Simulation summary

| Crystal | Case | Method | Remark | Strain energy relative to the stress-free cell [meV per formula unit] | Mean in-plane stress (positive if tensile) [GPa] |
|---|---|---|---|---|---|
| perovskite LaLuO3 | (110) film at +2% biaxial strain, space group Pnma | r2SCAN+rVV10 | not checked against measurements | 19.5 | 3.0 |
| perovskite GdScO3 | (111) film at +2% biaxial strain, space group P21/c | r2SCAN+rVV10 | not checked against measurements | 32.1 | 3.3 |